{"formula": "CSi7", "sg": "Amm2, orthorhombic", "case": "+2.4% biaxial strain in the (100) plane", "xc": "WC", "N(E) within ~0.2 eV of EF [states/eV per atom]": 0.087}
{"formula": "NbTiN2", "sg": "R3m, rhombohedral", "case": "on the lattice of HfTiN2", "xc": "GGA-PBE", "N(E) within ~0.2 eV of EF [states/eV per atom]": 0.591, "mean Fermi speed [10⁵ m/s]": 3.846}
{"formula": "B2 NiGa", "sg": "Pm-3m, cubic", "xc": "GGA-PBEsol", "N(E) within ~0.2 eV of EF [states/eV per atom]": 0.428, "mean Fermi speed [10⁵ m/s]": 6.955}
{"formula": "ZrNb2MoN4", "sg": "P2/m, monoclinic", "xc": "GGA-PBE", "N(E) within ~0.2 eV of EF [states/eV per atom]": 0.289}
{"formula": "AuSn2Sb2", "sg": "Aea2, orthorhombic", "xc": "RPBE", "remark": "doubtful", "N(E) within ~0.2 eV of EF [states/eV per atom]": 0.491}
{"formula": "PtPdSi2", "sg": "Pmn21, orthorhombic", "xc": "r²SCAN", "N(E) within ~0.2 eV of EF [states/eV per atom]": 0.237}
{"formula": "PdAu", "sg": "R-3m, rhombohedral", "case": "+0.75% biaxial strain in the (0001) plane", "xc": "GGA-PBE", "N(E) within ~0.2 eV of EF [states/eV per atom]": 0.640, "mean Fermi speed [10⁵ m/s]": 5.104}
{"formula": "Ag3Sn", "sg": "P-6m2, hexagonal", "xc": "PBE+D3", "N(E) within ~0.2 eV of EF [states/eV per atom]": 0.272, "mean Fermi speed [10⁵ m/s]": 12.69}